DFT results

According to r2SCAN, Ta4NbRe5 (I4/mmm) has a ρ_calc of 17.92 g/cm^3, a decomposition energy (negative if stable) of 0 meV per atom, a crystal binding energy relative to isolated atoms of 8.07 eV per atom and a DOS at the Fermi level of 0.22 per eV per atom.

According to r2SCAN, Sc5Zr7Ni8Cu4Sn12 (Pm) has a ρ_calc of 7.19 g/cm^3, a decomposition energy (negative if stable) of 0 meV per atom, a crystal binding energy relative to isolated atoms of 4.92 eV per atom and a DOS at the Fermi level of 0.13 per eV per atom.

According to r2SCAN+rVV10, NaGeN (P63mc) has a ρ_calc of 4.30 g/cm^3, a decomposition energy (negative if stable) of 74 meV per atom and a crystal binding energy relative to isolated atoms of 3.58 eV per atom.

At the r2SCAN+U+rVV10 level, NaNiCoO4 (P2/m) (non-spin-polarized) shows a ρ_calc of 4.68 g/cm^3.